Computed values

Crystal & System & Theory & Electron affinity [eV] \\
\hline
Sr$_2$SbBr & slab model of the (001) surface, around 10 Å thick, {100} surface in the parent cubic setting, substitutional P on the outermost Sb sites & MS-B86bl & 1.8 \\